Simulation summary

a Si₀.₆Sc₀.₄O₁.₈/GaN gate stack was studied in r²SCAN (remark: a learned potential made the glass), where its density of the insulating layer equals 2.68 g/cm^3 and its electronic contribution to the insulator's dielectric constant equals 2.72.

an Al₀.₅In₀.₅O₀.₉₁N₀.₃₉/GaN gate stack was studied in r²SCAN (remark: a learned potential made the glass), where its density of the insulating layer equals 4.81 g/cm^3.